gas-phase protonolysis TS for GeCl₄ + CH₃OH → GeCl₃OCH₃ + HCl, singlet pathway by ωB97X-D3(BJ) → magnitude of the imaginary frequency 324 cm-1, total Hirshfeld charge on the first reactant's atoms -0.18 e
transition state of the gas-phase protolysis Pt(MeCp)(CH3)3 + N2H4 → Pt(NH2NH)(MeCp)(CH3)2 + CH4, singlet pathway by ωB97X-D3(BJ) → magnitude of the imaginary frequency 1559 cm-1, total Hirshfeld charge on the first reactant's atoms -0.06 e
the transition state of the gas-phase protolysis IrF6 + HN(CH3)2 → Ir(N(CH3)2)F5 + HF, quartet path by ωB97X-D3(BJ) → magnitude of the imaginary frequency 234 cm-1, total Hirshfeld charge on the first reactant's atoms -0.38 e, net spin population on the first reactant's atoms 2.06
transition state of the gas-phase abstraction Mo(PhEt)2 + OH → Mo(cyclo[C(CHCH3)CHCHCHCHCH])(PhEt) + H2O, doublet path; PhEt: ethylbenzene by ωB97X-D3(BJ) → magnitude of the imaginary frequency 861 cm-1, total Hirshfeld charge on the first reactant's atoms 0.38 e, net spin population on the first reactant's atoms 1.00
first-order saddle point on the gas-phase ligand-exchange pathway from Rh(CH₂CHCH₂)₃ + BH₃ to RhH(CH₂CHCH₂)₂ + BH₂CH₂CHCH₂, S = 0 pathway, step 1 of 2 by ωB97X-D3(BJ) → magnitude of the imaginary frequency 141 cm-1, Rh-B distance (additional bond between the two reactants) 2.77 Å, Rh-B Mayer bond order (additional bond between the two reactants) 0.14, total Hirshfeld charge on the first reactant's atoms 0.39 e
transition state of the gas-phase oxidative addition Mo(CH2CHCH2)Cp(CO) + SiH2Cl2 → Mo(CH2CHCH2)(SiH2Cl)CpCl(CO), singlet pathway by ωB97X-D3(BJ) → magnitude of the imaginary frequency 121 cm-1, C-Si distance (additional bond between the two reactants) 2.66 Å, C-Si Mayer bond order (additional bond between the two reactants) 0.17, total Hirshfeld charge on the first reactant's atoms 0.06 e
first-order saddle point on the gas-phase ligand-exchange pathway from PtCl₂(CO)₂ + SiH₂Cl₂ to PtHCl(CO)₂ + SiHCl₃, singlet pathway by ωB97X-D3(BJ) → magnitude of the imaginary frequency 146 cm-1, Pt-Si distance (additional bond between the two reactants) 2.87 Å, Pt-Si Mayer bond order (additional bond between the two reactants) 0.14, total Hirshfeld charge on the first reactant's atoms 0.14 e
transition structure of the gas-phase MoCl₅ + SiH(OSiH₃)₃ → Mo(Si(OSiH₃)₃)Cl₄ + HCl reaction, doublet path; second reactant: a molecular model of a hydride; surface modeled: silica by ωB97X-D3(BJ) (remark: another of the model's groups binds in the highest saddle, which may lie too low) → magnitude of the imaginary frequency 386 cm-1, Mo-H distance (additional bond between the two reactants) 1.94 Å, Mo-H Mayer bond order (additional bond between the two reactants) 0.21, Mo-O distance (additional bond between the two reactants) 2.40 Å, Mo-O Mayer bond order (additional bond between the two reactants) 0.18, total Hirshfeld charge on the first reactant's atoms -0.12 e
transition state of the gas-phase protolysis Pt(MeCp)(CH3)3 + HCOOH → Pt(HCOO)(MeCp)(CH3)2 + CH4, S = 0 pathway, step 1 of 2 by ωB97X-D3(BJ) → magnitude of the imaginary frequency 423 cm-1, Pt-H distance (additional bond between the two reactants) 1.89 Å, Pt-H Mayer bond order (additional bond between the two reactants) 0.18, total Hirshfeld charge on the first reactant's atoms 0.51 e
transition state of the gas-phase reaction Mo(MeCp)(CO)(NO) + cyclo[NHSiH2NHSiH2] → MoH(cyclo[NSiH2NHSiH2])(MeCp)(CO)(NO), singlet path; second reactant: a molecular model of a silazane ring of two Si; surface modeled: silicon nitride by ωB97X-D3(BJ) → magnitude of the imaginary frequency 1206 cm-1, C-H distance (additional bond between the two reactants) 1.74 Å, C-H Mayer bond order (additional bond between the two reactants) 0.21, total Hirshfeld charge on the first reactant's atoms 0.19 e
transition structure for the gas-phase conversion of C₆H₅NH₂ and SiF(OSiH₃)₃ into HF and Si(OSiH₃)₃(NHC₆H₅), singlet path; second reactant: a molecular model of a fluoride; surface modeled: silica by ωB97X-D3(BJ) → magnitude of the imaginary frequency 172 cm-1, total Hirshfeld charge on the first reactant's atoms 0.39 e
transition state of the gas-phase reaction Hf(CH3)2Cp2 + cyclo[NHSiH2NHSiH2] → Hf(NHSiH2NHSiH2(cyclo[CHCHCHCHCH]))(CH3)2Cp, singlet path; second reactant: a molecular model of a silazane ring of two Si; surface modeled: silicon nitride by ωB97X-D3(BJ) (remark: another of the model's groups binds in the highest saddle, which may lie too low) → magnitude of the imaginary frequency 81 cm-1, Hf-Si distance (additional bond between the two reactants) 2.95 Å, Hf-Si Mayer bond order (additional bond between the two reactants) 0.24, Hf-H distance (additional bond between the two reactants) 2.16 Å, Hf-H Mayer bond order (additional bond between the two reactants) 0.23, C-Si distance (additional bond between the two reactants) 2.44 Å
the transition state of the gas-phase addition MoOF4 + SiH4 → Mo(SiH3)(OH)F4, singlet path by ωB97X-D3(BJ) → magnitude of the imaginary frequency 1424 cm-1, Mo-H distance (additional bond between the two reactants) 1.89 Å, Mo-H Mayer bond order (additional bond between the two reactants) 0.24, total Hirshfeld charge on the first reactant's atoms -0.17 e
transition state of the gas-phase reaction RuO4 + B(OH)(OSiH3)2 → RuO3(OB(OSiH3)2)(OH), singlet path; second reactant: a molecular model of boron's hydroxyl; surface modeled: silica by ωB97X-D3(BJ) → magnitude of the imaginary frequency 1027 cm-1, total Hirshfeld charge on the first reactant's atoms 0.15 e
transition state of the gas-phase reaction Ru(C2H5)Cp(CO)2 + HOSiH2OSiH2OH → Ru(OSiH2OSiH2OH)Cp(CO)2 + C2H6, singlet path, step 2 of 2; second reactant: a molecular model of a pair of neighbouring silanols; surface modeled: silica by ωB97X-D3(BJ) → magnitude of the imaginary frequency 132 cm-1, Ru-H distance (additional bond between the two reactants) 2.13 Å, Ru-H Mayer bond order (additional bond between the two reactants) 0.13, total Hirshfeld charge on the first reactant's atoms 0.70 e
the transition state of the gas-phase ligand exchange IrF6 + SiH2Cl2 → IrClF5 + SiH2ClF, quartet path, step 2 of 2 by ωB97X-D3(BJ) → magnitude of the imaginary frequency 120 cm-1, total Hirshfeld charge on the first reactant's atoms -0.22 e, net spin population on the first reactant's atoms 2.09
transition structure for the gas-phase conversion of CH₃CH₂SH and Si(O)(OSiH₃)₃ into CH₂CH₂SH and Si(OH)(OSiH₃)₃, doublet path; second reactant: a molecular model of a non-bridging oxygen, which is an Si-O radical; surface modeled: silica by ωB97X-D3(BJ) → magnitude of the imaginary frequency 406 cm-1, total Hirshfeld charge on the first reactant's atoms 0.14 e, net spin population on the first reactant's atoms 0.29
the transition state of the gas-phase insertion Pt(CH3)2(cod) + SiCl2 → Pt(SiCl2CH3)(CH3)(cod), singlet path; cod: 1,5-cyclooctadiene by ωB97X-D3(BJ) → magnitude of the imaginary frequency 128 cm-1, total Hirshfeld charge on the first reactant's atoms 0.11 e
first-order saddle point on the gas-phase ligand-exchange pathway from WBr₅ + Si₂H₆ to WHBr₄ + SiH₃SiH₂Br, reaction path with spin multiplicity 2 by ωB97X-D3(BJ) → magnitude of the imaginary frequency 122 cm-1, W-Si distance (additional bond between the two reactants) 3.18 Å, W-Si Mayer bond order (additional bond between the two reactants) 0.17, total Hirshfeld charge on the first reactant's atoms 0.00 e, net spin population on the first reactant's atoms 1.00
transition state of the gas-phase abstraction Cu(iPr-amd) + H → Cu(CH3CH(CH3)NC(CH3)NC(CH3)CH3) + H2, doublet path; iPr-amd: N,N'-diisopropylacetamidinate by ωB97X-D3(BJ) → magnitude of the imaginary frequency 769 cm-1, Cu-H distance (additional bond between the two reactants) 1.58 Å, Cu-H Mayer bond order (additional bond between the two reactants) 0.58, total Hirshfeld charge on the first reactant's atoms 0.10 e, net spin population on the first reactant's atoms 0.87
transition state of the gas-phase oxidative addition RhCp + NH3 → RhH(NH2)Cp, singlet pathway by ωB97X-D3(BJ) → magnitude of the imaginary frequency 1164 cm-1, total Hirshfeld charge on the first reactant's atoms 0.08 e
the transition state of the gas-phase ligand exchange NbF5 + Al(CH3)3 → Nb(CH3)F4 + Al(CH3)2F, singlet path, step 2 of 2 by ωB97X-D3(BJ) → magnitude of the imaginary frequency 80 cm-1, total Hirshfeld charge on the first reactant's atoms -0.18 e
transition state of the gas-phase protolysis Cu(acac)2 + HCl → Cu(acac)Cl + Hacac, doublet path; Hacac: acetylacetone (enol), acac: acetylacetonate by ωB97X-D3(BJ) → magnitude of the imaginary frequency 69 cm-1, total Hirshfeld charge on the first reactant's atoms 0.34 e, net spin population on the first reactant's atoms 1.00
the transition state of the gas-phase abstraction CoCl2 + H → CoCl + HCl, triplet path by ωB97X-D3(BJ) → magnitude of the imaginary frequency 490 cm-1, Co-H distance (additional bond between the two reactants) 1.52 Å, Co-H Mayer bond order (additional bond between the two reactants) 0.63, total Hirshfeld charge on the first reactant's atoms -0.08 e, net spin population on the first reactant's atoms 2.10